[HSE06@PBE] gallium aluminum antimonide (Ga2Al3Sb5) (space group C2), (100) face, 19.4-Å-thick slab: ionization potential (IP) = 4.8 eV
[r2SCAN+rVV10] (100)-oriented Zn4Se2TeS surface (space group I-42m), 14.2-Å-thick slab: ionization potential (IP) = 4.8 eV
[HSE06 hybrid DFT] β-ZrNCl, 2D slab, 2-layer: ionization potential (IP) = 7.3 eV
[HSE03] InAs (space group Pa-3), (001) surface, 11.3 Å film: ionization potential (IP) = 5.0 eV [experiment: InAs (F-43m): ionisation energy 5.42 eV]
[PBE0@PBE] (100)-oriented orthorhombic MgGeN2 surface, 13.7-Å-thick slab: ionization potential (IP) = 6.1 eV
[DFT (PBEsol)] gallium aluminum arsenide (Ga4AlAs5) (space group I-4), (100) face, 13.5-Å-thick slab: ionization potential (IP) = 4.9 eV
[DFT-LDA] (11-20)-oriented Hg2SSe surface (space group P3m1), 8.5-Å-thick slab: ionization potential (IP) = 5.7 eV
[HSEsol] SrBaH4 (space group P4/mmm), (101) surface, 7.1 Å film: ionization potential (IP) = 4.8 eV